Computed values

r2SCAN predicts that Ga1 Mg2 O6 Sb1 [R3] has a linear pressure coefficient of E$_{g}$ of 49.7 meV/GPa, a calculated bandgap volume deformation potential α$_{V}$ of -9.14 eV, a calculated change in the smallest direct energy gap per unit volumetric strain of -9.20 eV and a bulk modulus under hydrostatic loading of 184 GPa. r2SCAN+U predicts that O8 Sr1 V4 [C2/m] has a linear pressure coefficient of E$_{g}$ of -27.4 meV/GPa, a calculated bandgap volume deformation potential α$_{V}$ of 2.16 eV, a calculated change in the smallest direct energy gap per unit volumetric strain of 1.67 eV, a log-log slope of magnetic moment versus volume of 0.04 and a bulk modulus under hydrostatic loading of 78.7 GPa. r2SCAN+rVV10 gives Ga2 S1 Te2 [Cc] a linear pressure coefficient of E$_{g}$ of -70.4 meV/GPa, a calculated bandgap volume deformation potential α$_{V}$ of 2.08 eV, a calculated change in the smallest direct energy gap per unit volumetric strain of 2.08 eV and a bulk modulus under hydrostatic loading of 29.5 GPa. r2SCAN+rVV10 gives C$_{10}$H$_{14}$N$_{8}$NiO$_{2}$ [C2/m] a linear pressure coefficient of E$_{g}$ of -141 meV/GPa, a calculated bandgap volume deformation potential α$_{V}$ of 2.63 eV, a calculated change in the smallest direct energy gap per unit volumetric strain of 0.60 eV, a log-log slope of magnetic moment versus volume of 0.00 and a bulk modulus under hydrostatic loading of 18.6 GPa. r2SCAN+U predicts that As3 Fe4 O16 [P$\bar{4}$3m] has a linear pressure coefficient of E$_{g}$ of 11.3 meV/GPa, a calculated bandgap volume deformation potential α$_{V}$ of -0.48 eV, a calculated change in the smallest direct energy gap per unit volumetric strain of -0.57 eV, a log-log slope of magnetic moment versus volume of 0.24 and a bulk modulus under hydrostatic loading of 42.3 GPa. r2SCAN predicts that O3 Pb2 [Pmn2$_{1}$] has a linear pressure coefficient of E$_{g}$ of 14.0 meV/GPa, a calculated bandgap volume deformation potential α$_{V}$ of -1.53 eV, a calculated change in the smallest direct energy gap per unit volumetric strain of -2.35 eV and a bulk modulus under hydrostatic loading of 109 GPa. r2SCAN+U predicts that Ba2 F8 Mo1 [C2/m] has a linear pressure coefficient of E$_{g}$ of -4.5 meV/GPa, a calculated bandgap volume deformation potential α$_{V}$ of 0.22 eV, a calculated change in the smallest direct energy gap per unit volumetric strain of -0.08 eV, a log-log slope of magnetic moment versus volume of 0.02 and a bulk modulus under hydrostatic loading of 49.2 GPa. r2SCAN predicts that NaMn(CN)3 [R-3] has a linear pressure coefficient of E$_{g}$ of -78.2 meV/GPa, a calculated bandgap volume deformation potential α$_{V}$ of 2.69 eV, a calculated change in the smallest direct energy gap per unit volumetric strain of 1.73 eV, a log-log slope of magnetic moment versus volume of 0.20 and a bulk modulus under hydrostatic loading of 34.3 GPa.